DFT results

CdSiBi2 (P3m1) by MACE-MPA-0 (machine-learned potential) => formation energy 0.28 eV per atom
InLiS<sub>2</sub> (R3m) by GGA-PBE => formation energy -0.86 eV per atom
PtHf<sub>3</sub>S<sub>3</sub>Se<sub>5</sub> (P3m1) by MACE-MPA-0+D3(BJ) (machine-learned potential) => elastic constant C44 7.76 GPa, Poisson's ratio (Hill average) 0.289
InYSc<sub>2</sub>N<sub>4</sub> (Pmm2) by PW91 => hole mass (harmonic mean over directions) 0.379 m_e
Sc<sub>4</sub>CN<sub>3</sub> (Pm-3m) by GGA-PBEsol => density of states within about 0.2 eV of the Fermi level 0.235 states/eV per atom, shear modulus (Hill average) 142.0 GPa, Young's modulus (Hill average) 344.3 GPa, elastic constant C11 390.7 GPa, elastic constant C12 103.5 GPa, elastic constant C44 141.0 GPa
YSc2Ga2N5 (R-3m) by MACE-MPA-0 (machine-learned potential) => volume 11.3 Å³ per atom
Al<sub>2</sub>Ta (Fm-3m) by EAM (force field) => volume 21.8 Å³ per atom
ZrCo<sub>2</sub>Si<sub>6</sub> (P-3m1), biaxially strained by -2% in the (11-20) plane by GGA-PBEsol => density of states within about 0.2 eV of the Fermi level 0.317 states/eV per atom, energy relative to the unstrained cell 10.38 meV/atom, mean in-plane stress, positive in tension -5.812 GPa